DFT results

According to BEEF-vdW, iridium-site iron (next to 6 Cu and 6 Ir) in rhombohedral Ir₃Cu₂ in R3̄m (1 in 21) has a density of electronic states g(E) within roughly 0.4 eV on either side of the Fermi level of 0.871 states/eV per atom, a spin polarisation near the Fermi level of -4.22 %, a cell spin magnetic moment of 3.99 μB and a largest local spin magnetic moment μ_spin of 2.684 μB.

At the r2SCAN+SOC level, Hf substituting for Ti (6-fold site) in Ti4C3Bi in P63/mmc (12.5% Hf) shows a density of electronic states g(E) within roughly 0.4 eV on either side of the Fermi level of 0.474 states/eV per atom.

At the HSE level, monoclinic Fe₂Ni₅ in C2/c shows a density of electronic states g(E) within roughly 0.4 eV on either side of the Fermi level of 0.279 states/eV per atom, a spin polarisation near the Fermi level of -24.33 % and a largest local spin magnetic moment μ_spin of 3.371 μB.

According to vdW-DF-cx, aluminum-site cobalt in gamma-titanium aluminide in P4/mmm (1 in 16) has a density of electronic states g(E) within roughly 0.4 eV on either side of the Fermi level of 0.912 states/eV per atom, a spin polarisation near the Fermi level of 0.55 %, a cell spin magnetic moment of 0.489 μB and a largest local spin magnetic moment μ_spin of 0.368 μB.

At the r2SCAN+SOC level, a neutral vacancy on the antimony sublattice in trigonal Zr₆IrSb₂ in P31m (27-atom cell) shows a density of electronic states g(E) within roughly 0.4 eV on either side of the Fermi level of 0.875 states/eV per atom.

At the r²SCAN level, nickel-site platinum in cubic TiCoNiCu in F4̄3m (1 in 8) shows a density of electronic states g(E) within roughly 0.4 eV on either side of the Fermi level of 0.537 states/eV per atom.

According to DFT-LDA, molybdenum-site zirconium (site 1 of 2) in trigonal molybdenum mononitride in P31c (1 in 16) has a density of electronic states g(E) within roughly 0.4 eV on either side of the Fermi level of 0.441 states/eV per atom.

According to r2SCAN-L, a neutral Ta vacancy (site 2 of 3) in Ta4NbVN6 in P-6 (36-atom cell) has a density of electronic states g(E) within roughly 0.4 eV on either side of the Fermi level of 0.246 states/eV per atom.